Computed values

Crystal & Case & Method & Remark & Shortest P_ads–Ti_surf bond distance [Å] & Shortest H_ads–Ti_surf bond distance [Å] \\
\hline
PH3 adsorbed on bare Ti(0001) & coverage 0.84 per nm², reacted: split into P (on Ti) and 3 × H (on Ti), 3 P-H bonds opened & r2SCAN+rVV10 & the slab's magnetism is unchecked; the slab's magnetism is probably much exaggerated & 2.37 & 1.96 \\